Simulation summary

When a phosphorus–hydrogen defect pair (P_In–H_i) in zinc-blende indium phosphide (space group F-43m) (minimum-energy configuration at every charge state) is calculated with HSE06, the relaxation volume in charge state +1 with the Fermi level at the valence band maximum is -2.6 Å³, the relaxation volume for q = +1, EF at the CBM is 11.6 Å³, the strain derivative of the defect formation energy, dE_f/dε, for biaxial tension in the (001) plane, q = +1, EF at the VBM is 10 meV/%, the lowest slope of formation energy vs. tensile strain among defect orientations, uniaxial stress along [110], charge +1, Fermi level at the valence band maximum is -31 meV/% and the formation energy change per unit tensile strain under [110] uniaxial stress, highest value over orientations, q = +1, EF at the valence band maximum is 41 meV/%.

We ran DD-r²SCAN on interstitial F in CaF2 (space group Fm-3m) (in its lowest form at each charge) (remark: not checked against measurements) and found that its relaxation volume in charge state -1 with the Fermi level at the valence band maximum is 8.1 Å³, its relaxation volume for q = -1, EF at the CBM is -3.2 Å³, its strain derivative of the defect formation energy, dE_f/dε, for biaxial tension in the (001) plane, q = -1, EF at the VBM is -69 meV/% and its rate of change of formation energy with axial tensile strain, stress applied along [110] only, charge -1, electron chemical potential at the valence band maximum is -19 meV/%.